First-principles data

r2SCAN run on ThPtAl [Pnma] finished: heat of formation = -1.09 eV atom⁻¹
r²SCAN+D4 run on AgBiOS [P4/nmm] finished: heat of formation = -0.75 eV atom⁻¹
r2SCAN run on Sc₆BeSbP [P-6] finished: heat of formation = -0.68 eV atom⁻¹
r2SCAN run on AgClF₄ [I4/mcm] finished: heat of formation = -0.86 eV atom⁻¹